Q: What does MACE-MPA-0 (machine-learned potential) give for Li3CdTi4Al4Ga4 (Fmm2)?
A: The transverse speed of sound in a polycrystal is 3.517 km/s and the elastic Debye temperature is 463.4 K.

Task: estimate the HSE result for ordered Cs0.5Rb0.5LiMoO4 (P3).
Answer: computed band gap 6.2 eV

Q: What does BLYP+D3 give for Ba substituting for Rb in Rb2LiAlH6 (Fm-3m) (1 in 8) (remark: doubtful: it includes the strain energy of another functional's geometry)?
A: The substitution energy is -0.3 eV.

Q: What does GGA-PBEsol give for Ti2Ga (Cmcm)?
A: The density of states within about 0.4 eV of the Fermi level is 1.047 states/eV per atom.